AgCrS2 (space group R3m), neutral S-on-Ag antisite, under -2% of biaxial strain in the (0001) plane, 28-atom cell by LAK => net spin moment of the cell 20 μB, largest spin moment on one atom 2.956 μB
HfZrO4 (space group P-4m2), neutral Zr vacancy, 24-atom cell by GGA-PBE => net spin moment of the cell 4 μB, largest spin moment on one atom 0.749 μB
delafossite copper aluminum oxide (space group R3̄m), Al-site Cd (Cd_Al), 1 in 7 by GGA-PBEsol => net spin moment of the cell 1 μB, largest spin moment on one atom 0.112 μB
magnesium zinc sulfide Mg₂Zn₃S₅ (space group Cm), S-site As (As_S) (site 1 of 5), 1 in 15 by r²SCAN => net spin moment of the cell 1 μB, largest spin moment on one atom 0.295 μB